{"compound": "3C-SiC", "space_group": "F-43m", "system": "Na on C's site, charge +3, Na relaxed off the site, no free-carrier scattering, 1e20 defects/cm³", "method": "r²SCAN + T-matrix and Boltzmann transport", "remark": "this method missed its lab check on dopants that give free carriers; the defect's scattering is probably a little low; rough, as an atom is too loosely held to be harmonic", "lattice thermal conductivity reduction at 300 K [%]": 74, "additional thermal resistivity at 300 K [m K/kW]": 5.6}